| Crystal | Space group | System | Functional | Remark | Result |
|---|---|---|---|---|---|
| (10-10) face of β-Si3N4 (4.5 NH2 + 4.5 NH per nm²) after adsorption of 1.5 HCl per nm² | - | 1.32 nm² surface cell | r2SCAN+rVV10 | - | Q_Bader (mean) of added H bound to 1 N 0.47 e; average H-N distance for added H with 1 bonded N neighbors 1.030 Å |
| amorphous InZnO_x (In/Zn = 1/3) | - | O atom (bonded to 1 In and 3 Zn; 3.16 Å from the defect) at an O vacancy (charge 0; the missing O was bonded to 1 In and 3 Zn; nearest metals Zn at 1.6 Å, Zn at 1.8 Å, Zn at 1.8 Å, In at 2.6 Å and Zn at 3.1 Å) | HSE06 on r2SCAN geometries | such values missed their lab check; a learned potential made the glass | ¹⁷O NMR quadrupolar coupling parameter C_Q 4.24 MHz |
| ferroelectric orthorhombic HfO2 | - | nearest-neighbor Al_Hf–Ta_Hf pair, charge -1, spin 1/2, about C1 symmetry, nucleus: Hf with 7 O at 2.03 to 2.29 Å, 3.46 Å from the atom with the most spin | r2SCAN on HSE06 geometries | hardly checked against measurements for such a metal; the electron may be partly the host's own; the isotropic part lacks core polarization | ¹⁷⁷Hf isotropic hyperfine parameter a_iso 7.02 MHz; ¹⁷⁷Hf anisotropic hyperfine parameter b (A∥ = a + 2b) 0.29 MHz |
| C on Si's site with added F near the interface of nitrided SiO2 on the polar faces of 4H-SiC | - | interface 1, nitrided SiO2 against the Si face ((0001)) of 4H-SiC, 5.8 Å into the 4H-SiC | HSE06 hybrid DFT | one site in one model; not checked against measurements | binding energy of F (positive for bound) referenced to the F interstitial 7.3 Å deep in 4H-SiC, E_F at the valence-band maximum of 4H-SiC 1.24 eV; dissociation energy to interstitial F 7.3 Å inside the 4H-SiC, Fermi level at the middle of the 4H-SiC band gap 0.17 eV; binding energy (positive if bound) relative to interstitial F 7.3 Å into the 4H-SiC, Fermi level at the CBM of 4H-SiC -0.37 eV |
| amorphous In-Ga-Zn oxide (In:Ga:Zn = 2:1:2) | - | O atom (neighbours Ga at 1.90 Å (which has 4 O), Zn at 2.07 Å (5 O), In at 2.08 Å (4 O), Zn at 2.08 Å (3 O); 2.57 Å from the defect) at interstitial H (charge -1; as H on metal; nearest metals Zn at 1.6 Å, In at 2.1 Å, In at 2.6 Å, In at 3.0 Å and In at 3.4 Å) | r2SCAN meta-GGA | not checked against measurements; a learned potential made the glass; usually not the lowest form at this charge; without the cell's charged background, about 0.2 eV higher per unit of positive charge; with the core hole its sign may differ | initial-state oxygen 1s core-electron binding energy minus its mean value in the film without defects -0.08 eV; initial-state oxygen 1s core-electron binding energy minus that of the same atom without the defect -0.55 eV |
| Ta2N | P-31m | C trapped at a vacancy of N, the lowest of the inequivalent N sites | RPBE on rescaled r2SCAN geometries | not checked against measurements; the lowest interstitial has a host atom off its site, which may take a high barrier to reach; in the undisturbed crystal it would dissolve less, bind to vacancies more strongly and perhaps move faster | log₁₀(N_vac/N_host) for a trapped C fraction of 0.5 at T = 100 °C -28.2; log₁₀(N_vac/N_host) for a trapped C fraction of 0.5 at T = 400 °C -15.5; log₁₀(N_vac/N_host) for a trapped C fraction of 0.5 at T = 800 °C -9.6 |
| (001)-oriented polar orthorhombic Hf0.5Zr0.5O2 (space group Pca2_1) between short-circuited oxygen-terminated IrO2(100) electrodes | - | 10 cation planes thick, ordered alloy, rutile IrO2 strained to fit the film, abrupt single-domain model, polarization counted from cubic fluorite | TASK on r2SCAN+rVV10 geometries | the same calculation in HSE06 missed its lab check; the film became distorted at an interface | E_C − E_F at the interface that the polarisation points away from 4.27 eV; n-type SBH (polarization into the interface) 2.06 eV; hole barrier Φ_h at the interface with negative bound polarization charge 1.05 eV; hole Schottky barrier height with polarization pointing toward the interface 3.25 eV |
| the reaction cyclo[C(CH3)(O)CHCHCHCH]* + O* → cyclo[C(CH3)(O)CHCCHCH]* + OH* on Rh(100) | - | - | rev-vdW-DF2 | this method missed its lab check | activation barrier with respect to the separately adsorbed reactants 1.43 eV |
| tetragonal TaP | I4_1md | unsupported 1.14-nm-thick nanosheet with (001) faces, made, asymmetric slab of 8 atomic layers, ordered N adlayer (9 atoms/nm²) on the Ta-terminated top surface | PBEsol on rescaled r2SCAN geometries | this method missed its lab check on elements' work functions | average work function of the top and bottom surfaces 6.19 eV |
| tetragonal GaAlSb2 | P-4m2 | Ir_Al, ordered alloy | r2SCAN+rVV10 | - | Q_Bader(Ir), q = +1 -0.68 e |
| gaseous B(CH3)2(NHNH2) | - | - | ωB97X-D3(BJ) | - | permanent dipole moment 0.62 D |
| the 180° domain wall on (11-20) in wurtzite Zn0.833Be0.167O | - | the armchair inversion boundary, one random arrangement of 240 sites | HSE06 on r2SCAN+rVV10 geometries | not checked against measurements | domain wall energy density 191 mJ/m²; average domain wall migration barrier per unit area for a one-step advance of a flat wall 160 mJ/m² |
| uncovered (0001) face of cobalt | - | C atom (in C4H9S; bonded to 2 H and 2 C; one of 2 alike) of reacted BuSH (split into C4H9S (on Co) and H (on Co)), coverage 1.19 × 10¹⁴ cm⁻² | r2SCAN ΔSCF on r2SCAN+rVV10 geometries | not checked against measurements; other products may be lower; the hole is probably overscreened in this small cell | core-level C 1s binding-energy shift (relative to C bonded to 2 H and 2 C in gaseous BuSH, the lower in binding energy of 2 such, after adding the adsorbate-free surface's work function) -1.01 eV; initial-state part of the C 1s shift (relative to C bonded to 2 H and 2 C in gaseous BuSH, the lower in binding energy of 2 such, after adding the adsorbate-free surface's work function) 0.73 eV; final-state (screening) part of the C 1s shift (relative to C bonded to 2 H and 2 C in gaseous BuSH, the lower in binding energy of 2 such, after adding the adsorbate-free surface's work function) -1.74 eV |
| MgO | - | Pd_Mg, charge -1, spin 1/2, about D4h symmetry | DD-PBE0 on HSE06 geometries | - | total net spin on magnesium atoms 0.00 electrons; total net spin on oxygen atoms 0.20 electrons; total net spin on palladium atoms 0.80 electrons |
| aqueous-phase Ge–Ge cleavage reaction of Ge(GeH3)(OH)2-GeH3 (a cluster model for Ge) with HF | - | 6 additional explicit water molecules, 1 M etchant, associative mechanism | ωB97M-V/C-PCM//B3LYP-D4 | this method missed its lab check; in ωB97M-V/SMD it lies below a neighboring minimum, so is no barrier from that side | G_rel of the 3rd TS (H transfer, T = 25 °C, zero at separated reactants) 120.1 kJ mol⁻¹ |
| amorphous InGaO_x (In/Ga = 2/1) | - | O atom (bonded to 3 In at 2.12 to 2.15 Å), quenched sample no. 5, free of defects | HSE06 on r2SCAN geometries | such values missed their lab check; a learned potential made the glass | ¹⁷O NMR quadrupolar coupling parameter C_Q 5.03 MHz |
| elementary step RuOF4* → RuF4* + O* on CO-covered Ru(0001) with 7.9 preadsorbed CO per nm² | - | surface cell area 1.02 nm² | harmonic transition-state theory on r2SCAN+rVV10//rev-vdW-DF2 | the same calculation in rev-vdW-DF2 missed its lab check on clean surfaces' barriers; may be too fast, as any rise to the separated fragments isn't counted | log10 of the rate constant of the forward reaction in s⁻¹ at 200 °C 11.0; log10 of the rate constant of the forward reaction in s⁻¹ at 300 °C 11.4; log10 of the rate constant of the forward reaction in s⁻¹ at 400 °C 11.6; log10 of the reactive sticking coefficient at 300 °C, neglecting site blocking by the layer 0.0 |
| uncovered (111) face of iridium | - | band of the bend of CH bonded to two C, Ir and Ru (mixed with the C-C stretch of CH bonded to two C and Ru; wag of CH2 bonded to C and Ir; the highest in wavenumber of 3 such; one mode per cell) at the reacting site after the step Ru(EtCp)2 → C14H17Ru* + H* (Ru(EtCp)2 dissociates at a C-H bond of an ethyl's CH3), cell area 1.0 nm² | r2SCAN+rVV10 | such values missed their lab check in r2SCAN+rVV10; the product may have lower forms | harmonic frequency 1165 1/cm |
| amorphous phase of In-Ga-Zn-O with 2:1:3 cation stoichiometry | - | Zn atom (bonded to 4 O; to 5 O without the defect; 2.36 Å from the defect) at an O vacancy (charge +2; the missing O was bonded to 3 In and 1 Zn; nearest metals In at 2.2 Å, Zn at 2.4 Å, In at 2.4 Å, In at 2.5 Å and Zn at 2.8 Å) | HSE06 on r2SCAN geometries | such values missed their lab check; a learned potential made the glass | electric quadrupole interaction constant C_Q(⁶⁷Zn) -20.3 MHz |
| argutite (GeO2) | - | nearest-neighbor Sb_Ge–Si_Ge pair, charge +1, atom: Sb with 6 O at 1.95 to 1.96 Å, part of the defect | HSE06 ΔSCF on r2SCAN geometries | such values missed their lab check, which had only other elements | Sb 3d core-level binding energy shift relative to substitutional Sb on the Ge site in charge state +1 0.02 eV |
| C on O's site near the interface of amorphous Al2O3 on β-Ga2O3(-201) | - | 3.4 Å into the β-Ga2O3 from interface 1 | TASK | one site in one model; the same calculation in HSE06 missed its lab check | (+2/+1) defect level above E_V of β-Ga2O3 2.13 eV; (+1/-1) defect level above E_V of β-Ga2O3 2.18 eV; (-1/-2) defect level above E_V of β-Ga2O3 3.37 eV |
| otherwise H-saturated Si(110) surface | - | band of the wag of AsH2 bonded to Ge (mixed with the bend of GeH bonded to Ge and two Si; rock of AsH2 bonded to Ge; one mode per cell) at the reacting site after the step AsH3(g) → AsH2* + H* (at two bonded surface atoms (bare Ge and bare Ge)), cell area 1.3 nm² | r2SCAN+rVV10 | the product may have lower forms | harmonic frequency 568 1/cm; harmonic freq. (deuterated, H → D) 407 1/cm |
| beta-Ga2O3 | C2/m | In on Ga's site next to interstitial Ga, charge +3, on the Ga site with 4 O at 1.84 to 1.87 Å and the Ga site with 6 O at 1.94 to 2.07 Å | r2SCAN meta-GGA | such values missed their lab check | O 1s XPS binding energy shift from the pristine host (initial-state approximation, one atom 1.2 Å away from the defect center) 1.76 eV; O 1s XPS binding energy shift from the pristine host (initial-state approximation, one atom 2.1 Å away from the defect center) 2.07 eV; O 1s XPS binding energy shift from the pristine host (initial-state approximation, one atom 2.3 Å away from the defect center) 0.83 eV; initial-state O 1s core-level binding-energy shift relative to the perfect crystal (single atom 2.4 Å from the defect center, lower value of the 2 inequivalent sites at that distance) 0.95 eV; initial-state ΔE_B(O 1s) w.r.t. perfect crystal (one atom at r = 2.4 Å from defect center, higher-valued of 2 site types at this r) 1.28 eV; initial-state O 1s core-level binding-energy shift relative to the perfect crystal (single atom 3.0 Å from the defect center, lower value of the 2 inequivalent sites at that distance) 1.50 eV |
| amorphous In-Ga oxide (In:Ga = 1:2) | - | In atom (bonded to 6 O at 2.02 to 2.39 Å), defect-free, quenched sample 5 | HSE06 on r2SCAN geometries | such values missed their lab check, which had only other elements; a learned potential made the glass; the sign means little, as η is near 1 | ¹¹⁵In nuclear quadrupole coupling constant (C_Q) -330 MHz |